First-principles data

Calculations on silicon incorporated on the gallium sublattice (site 1 of 6) in ordered GaTe$_{0.5}$S$_{0.5}$ (space group Cm) (substitution level 1/18) with r2SCAN+rVV10 (remark: doubtful) yield a substitution energy of 1.58 eV. Calculations on titanium incorporated on the bismuth sublattice in BiLi$_2$CsBr$_6$ (space group R-3) (substitution level 1/4) with HSE06 yield a substitution energy of -2.70 eV. With PBEsol, we obtain for zinc incorporated on the copper sublattice (site 3 of 3) in Cu$_2$C$_3$S$_3$ (space group P-1) (substitution level 1/8) a substitution energy of -0.44 eV. Calculations on niobium incorporated on the aluminum sublattice in AlPd (space group P2$_1$3) (substitution level 1/16) with LDA (remark: doubtful: it includes the strain energy of another functional's geometry) yield a substitution energy of 2.01 eV. Calculations on germanium incorporated on the thallium sublattice in Tl$_2$PdF$_6$ (space group Fm-3m) (substitution level 1/8) with LDA (remark: doubtful: it includes the strain energy of another functional's geometry) yield a substitution energy of 0.74 eV. Calculations on bismuth incorporated on the tin sublattice in ordered Sn$_{0.5}$Si$_{0.5}$C (space group R3m) (substitution level 1/7) with PET-OMat-S (machine-learned potential) yield a substitution energy of 1.79 eV. With PBEsol, we obtain for silver incorporated on the mercury sublattice in Hg$_3$Y (space group P6$_3$/mmc) (substitution level 1/18) a substitution energy of 0.25 eV. Calculations on In substituting for Mo in NbMoSi2C4 (space group P3m1) (1 in 4) with r2SCAN+SOC yield a substitution energy of 0.56 eV. With SevenNet-l3i5 (machine-learned potential), we obtain for Co substituting for Ru (site 2 of 2) in NbRu3 (space group I4/mmm) (1 in 24) a substitution energy of -0.26 eV. With optB86b-vdW, we obtain for bismuth incorporated on the silicon sublattice in beta1-Ni$_3$Si (substitution level 1/8) a substitution energy of 2.90 eV. With PBEsol+D3(BJ), we obtain for I substituting for Se in a sheet of Bi2S2Se (1 in 7) (remark: doubtful: it includes the strain energy of another functional's geometry) a substitution energy of 0.49 eV. Calculations on tellurium incorporated on the selenium sublattice (site 2 of 5) in Sn$_2$Zr$_2$S$_3$Se$_5$ (space group P3m1) (substitution level 1/20) with PET-OMat-S (machine-learned potential) (remark: doubtful: it includes the strain energy of another functional's geometry) yield a substitution energy of 0.70 eV. Calculations on gallium incorporated on the cadmium sublattice in rhombohedral CdUO$_4$ (substitution level 1/4) with PET-OMat-S (machine-learned potential) yield a substitution energy of -0.62 eV. With LDA, we obtain for tin incorporated on the gallium sublattice (site 3 of 3) in Ga$_7$P$_6$As (space group R3) (substitution level 1/14) (remark: doubtful: it includes the strain energy of another functional's geometry) a substitution energy of 1.67 eV. With PBEsol, we obtain for Lu substituting for Cd in chalcopyrite CdGeAs2 (space group I-42d) (1 in 8) a substitution energy of -0.58 eV. Calculations on nickel incorporated on the cobalt sublattice in Pt$_4$CoFe$_5$ (space group Pmmm) (substitution level 1/4) with r²SCAN yield a substitution energy of -0.22 eV. Calculations on zinc incorporated on the gallium sublattice (5-fold site) in Ga$_4$PdSc (space group P2$_1$/m) (substitution level 1/16) with PBEsol yield a substitution energy of 0.16 eV. With r2SCAN+SOC, we obtain for Ga substituting for In (4-fold site) in InBr2 (space group Pnna) (1 in 16) (remark: doubtful: it includes the strain energy of another functional's geometry) a substitution energy of -0.02 eV. With r²SCAN, we obtain for indium incorporated on the germanium sublattice in Cd$_2$BaLi$_2$Ge$_2$ (space group R-3m) (substitution level 1/8) a substitution energy of 0.58 eV. Calculations on indium incorporated on the zinc sublattice (site 4 of 4) in Zn$_4$Hg$_2$STe$_5$ (space group P1) (substitution level 1/12) with PET-OMat-S+D3(BJ) (machine-learned potential) yield a substitution energy of 0.42 eV. Calculations on La substituting for Ca in CaPd3Au2 (space group P6/mmm) (1 in 6) with PET-OMAD-S (machine-learned potential) yield a substitution energy of -0.80 eV. Calculations on lead incorporated on the lithium sublattice (site 1 of 2) in MnMgLi$_2$F$_6$ (space group R3) (substitution level 1/8) with r²SCAN yield a substitution energy of 5.76 eV. Calculations on titanium incorporated on the hafnium sublattice in Hf$_6$CN (space group P-31c) (substitution level 1/24) with r²SCAN yield a substitution energy of 0.15 eV. Calculations on As substituting for S in Ag2MnGeS4 (space group I-4) (1 in 16) with r2SCAN+rVV10 yield a substitution energy of 1.82 eV. With PBEsol, we obtain for Pb substituting for Sb in AgSbS2 (space group Pnma) (1 in 8) a substitution energy of 0.25 eV. Calculations on Ag substituting for Ge in thortveitite-type Sc2Ge2O7 (space group C2/m) (1 in 6) with PET-OMat-S (machine-learned potential) yield a substitution energy of 6.79 eV. With PET-OMat-S (machine-learned potential), we obtain for silver incorporated on the iridium sublattice in Ga$_4$Pd$_3$IrY$_2$ (space group P-4m2) (substitution level 1/4) a substitution energy of 0.96 eV. With SevenNet-0 (machine-learned potential), we obtain for ruthenium incorporated on the rhodium sublattice (site 2 of 3) in NiRh$_4$La$_2$As$_3$ (space group C222) (substitution level 1/12) a substitution energy of 0.55 eV. Calculations on arsenic incorporated on the antimony sublattice in Cu$_2$TiSb (space group P4/mmm) (substitution level 1/8) with r²SCAN yield a substitution energy of -0.43 eV. With HSE06, we obtain for indium incorporated on the lead sublattice in Pb$_2$Na$_2$S$_3$ (space group P-1) (substitution level 1/10) (remark: doubtful: it includes the strain energy of another functional's geometry) a substitution energy of 0.83 eV. Calculations on barium incorporated on the strontium sublattice (site 3 of 3) in Au$_4$Sr$_5$Ge (space group P4/mmm) (substitution level 1/20) with HSE06 yield a substitution energy of 0.04 eV. With PET-OMat-S (machine-learned potential), we obtain for molybdenum incorporated on the vanadium sublattice in AlFe$_4$VSi$_2$ (space group R-3m) (substitution level 1/4) a substitution energy of 1.45 eV.